Zr3SnN(100) surface (#63) (3.4 Å thick film) was studied in DFT (PBEsol), where its WF equals 3.47 eV.

Within SevenNet-l3i5 (machine-learned potential), a Sb_Ru center in Heusler NbRu2Al (substituted fraction x = 1/16) is found to have a substitutional energy of 2.10 eV.